Computed values

formula; space group; system; method; remark; result
Sr2AlGeAs; P-1; neutral Ge-on-Al antisite, 30-atom cell, from the pure elements; r²SCAN+D3(BJ)-ATM; doubtful: it includes the strain energy of another functional's geometry; formation enthalpy 0.58 eV
tetragonal Pu₂O₂ICl; P4mm, #99; -; r2SCAN; doubtful: the cell isn't fully relaxed; mean atomic volume 21.9 Å3/atom
cubic Hf₂MoPd; Fm3̄m, #225; -; PET-MAD-S 1.6 (machine-learned potential); -; "VRH shear modulus G 85.97 GPa; Hill-averaged Young's modulus 217.1 GPa; elastic stiffness constant C11 247.7 GPa; elastic stiffness constant C12 105.0 GPa; elastic stiffness constant C44 97.39 GPa; ν (Hill average) 0.263"
tetragonal Mg₅Au₃; I4/mcm, #140; Zn(Au) (next to 10 Mg), x_Zn = 8.33%; HSE06; -; mean density of states in a window of roughly ±0.4 eV centred on EF 0.225 states/eV per atom
monoclinic ThBrCl; P2₁/m, #11; atomically thin sheet, 1-layer; rVV10; -; calculated electronic band gap 0.00 eV
monoclinic RuSeTe; P2₁/c, #14; Bi(Te), 1 of 8 replaced; MACE-MPA-0 (machine-learned potential); -; substitution energy E_sub 0.64 eV
orthorhombic Mo₄NiCuAl₁₀; Pmmm, #47; neutral V(Mo) (site 1 of 3), vs. pure elements, 32 atoms/cell; PBEsol; -; formation enthalpy 1.71 eV
triclinic NaSO₄; P1̄, #2; (001) surface plane, film thickness 5.8 Å; PBEsol; -; specific surface energy 0.21 J m-2
monoclinic Mg₂PtAg₃O₆; C2/m, #12; (100) surface plane, film thickness 7.6 Å; mBEEF; doubtful: it includes the strain energy of another functional's geometry; specific surface energy 0.88 J m-2
Sc4GaN5; Immm; (010) surface, 8.9 Å film; PET-OMat-S (machine-learned potential); -; specific surface energy 1.01 J m-2
orthorhombic Ga₂GeO₅; Pnnm, #58; -; B3LYP; -; "calculated largest energy gap near the Fermi level 4.750 eV; calculated highest occupied to lowest unoccupied eigenvalue gap 4.750 eV"
fluorite-type PtIn₂; -; -; LDA; -; mean density of states in a window of roughly ±0.4 eV centred on EF 0.395 states/eV per atom